Compound, Symmetry, System, Method, Calculated band gap [eV]
monoclinic BrC₂N₂Rb, "C2/m, No. 12", -, PBEsol, 5.35
orthorhombic In₂PSb, "Pmc2₁, No. 26", -, SCAN, 0.00
orthorhombic MgP₂Sr₂, "Cmc2₁, No. 36", -, DD-r2SCANH, 2.39
tetragonal Ga₂NP, "P4/mmm, No. 123", -1.2% (001) biaxial strain, HSE06, 0.00